First-principles data

Formula & Symmetry & Theory & Remark & Net moment [μB per atom] \\
\hline
trigonal Sr$_7$ZnMn$_{16}$F$_{48}$ & P31m, trigonal & r²SCAN & the magnetic order is undecided & 0.56 \\
monoclinic BaCaH$_4$ & P2$_1$/m, monoclinic & r²SCAN & - & 0.00 \\